Calculated properties

According to LC-ωPBE-D3(BJ)/SMD//B3LYP-D4, the aqueous cleavage of the Si-N bond of Si(SiH3)2(NH2)-NHSiH3 (a cluster model of silicon-rich nitride) by HF with H3O⁺ (3 more waters included explicitly, 1 mol dm⁻³ etchant with its components already associated, proceeds associatively) (remark: this method missed its lab check; the change with temperature is unreliable; probably overstates the barrier, as another protonated group would leave first; rough, as its top isn't a saddle; ωB97M-V's Si-N barriers are far below those from measured etch rates) has a log10 of the per-bond transition state theory rate in s⁻¹ at 80 °C with 1 M preformed etchant complex of 9.1.